Computed values

We ran DFT-r2SCAN on CrBaO4 [Pnma] (remark: doubtful: two programs disagree under PBEsol) and found that its optical constant k at λ = 193 nm is 1.298.
When Ti4Rh4Sb3As [P-43m] is calculated with SOGGA, the optical constant k at λ = 193 nm is 2.133.
When NaGaSbH [P63mc] is calculated with DFT-PBEsol, the optical constant k at λ = 193 nm is 2.176.
When TaSrNO2 [Pmc21] (+2% strain applied along the [010] axis) is calculated with DFT-HSE06 (remark: doubtful: two programs disagree under PBEsol), the optical constant k at λ = 193 nm is 0.982.
We ran rev-vdW-DF2 on ScHSSe [Cmc21] and found that its optical constant k at λ = 193 nm is 1.151.
We ran DFT-PBEsol on TaLu2LaO7 [Cmcm] (remark: doubtful: two programs disagree under PBEsol) and found that its optical constant k at λ = 193 nm is 1.041.
We ran DFT-HSE06 on MoCaO4 [P4/nbm] (remark: doubtful: two programs disagree under PBEsol) and found that its optical constant k at λ = 193 nm is 1.266.
When MgPb3S3Se [R3m] is calculated with DFT-PBEsol, the optical constant k at λ = 193 nm is 1.680.
We ran DFT-PBEsol on Al2SrP2 [P63/mmc] and found that its optical constant k at λ = 193 nm is 2.239.
We ran DFT-PBEsol on FeKF6 [R-3] and found that its optical constant k at λ = 193 nm is 1.592.
When SrKSb [P4/nmm] is calculated with DFT-PBEsol, the optical constant k at λ = 193 nm is 1.125.
We ran DFT-PBEsol on HfSrN2O8 [P-3] and found that its optical constant k at λ = 193 nm is 0.538.